First-principles data

r2SCAN with HSE06 band edges run on Ga2AsP(001) contacted by Sb (remark: this method failed a lab check: a barrier's change between two contacts on one III–V crystal; this method failed a lab check: a barrier's change between two nitrides or other such compounds on Si or Ge) finished: electron injection barrier = 1.21 eV, hole injection barrier = 0.593 eV